Computed values

r2SCAN+rVV10 gives FrGdTe4 (P4/nbm, no. 125) a heat of formation of -1.1 eV/atom.
r²SCAN predicts that Ti2FeRu4RhB2 (P2/m, no. 10) has a heat of formation of -0.6 eV/atom.
r2SCAN+rVV10 gives Ba2InNpS6 (P21/c, no. 14) a heat of formation of -1.7 eV/atom.
r²SCAN gives rhombohedral boron carbide a heat of formation of 0.0 eV/atom. When it is measured, the formation enthalpy is -72 kJ/mol (rhombohedral, 298 K).
r2SCAN+rVV10 gives Sr3AsP (P21/c, no. 14) a heat of formation of -1.3 eV/atom.
r²SCAN predicts that TiVGaC (P-3m1, no. 164) has a heat of formation of -0.7 eV/atom.
r2SCAN+rVV10 gives SiH3I (P21/c) a heat of formation of -0.1 eV/atom.
r²SCAN predicts that NiPtCuGa (Pmmm, no. 47) has a heat of formation of -0.4 eV/atom.
r²SCAN predicts that CsRb2AgF4 (Cmcm) has a heat of formation of -2.4 eV/atom.
r2SCAN+U predicts that NiOsF6 (R-3, no. 148) has a heat of formation of -2.0 eV/atom.
r²SCAN gives Mg5ZrZn6 (Cmmm, no. 65) a heat of formation of -0.1 eV/atom.
r²SCAN gives Zr2MnCoIr2Al2 (P-4m2, no. 115) a heat of formation of -0.8 eV/atom.
r²SCAN gives La3YAl8 (P3m1, no. 156) a heat of formation of -0.5 eV/atom.
r2SCAN+rVV10 gives Cs2KLaCl6 (P21/c, no. 14) a heat of formation of -2.5 eV/atom.
r²SCAN gives Li6ZnGe2 (C2/m, no. 12) a heat of formation of -0.3 eV/atom.
r²SCAN gives TaCrGaC (P63mc, no. 186) a heat of formation of -0.3 eV/atom.
r²SCAN predicts that NbVW (Cmme, no. 67) has a heat of formation of 0.0 eV/atom.
r²SCAN predicts that IrIn (C2/m, no. 12) has a heat of formation of -0.1 eV/atom.
r2SCAN+U+rVV10 predicts that TlMgFeCl5 (C2/c, no. 15) has a heat of formation of -1.5 eV/atom.
r²SCAN predicts that La4Ga3Si (Pmm2, no. 25) has a heat of formation of -0.7 eV/atom.
r²SCAN gives CsAc2F7 (Cmmm) a heat of formation of -4.1 eV/atom.
r²SCAN gives Ca5PuN4 (C2/m, no. 12) a heat of formation of -1.1 eV/atom.
r²SCAN predicts that Ti5Al11 (P4mm, no. 99) has a heat of formation of -0.4 eV/atom.
r2SCAN+rVV10 gives P3BrCl14 (I4/m) a heat of formation of -0.8 eV/atom.